DFT results

crystal & case & method & remark & average S–host bond length in the topmost atomic layer [Å] & mean bond length of S to its host neighbors in the third layer, inter-row site [Å] & average S–host bond length, fourth atomic layer, between dimer rows [Å] & mean bond length of S to its host neighbors in the outermost layer, with that site's H taken off [Å] \\
\hline
H-terminated diamond(001)-(2×1) & neutral S atom on C's site, surface cell area 1.01 nm² & r2SCAN+rVV10 & a carrier lies partly on the slab's underside & 1.91 & 1.83 & 1.77 & 1.98 \\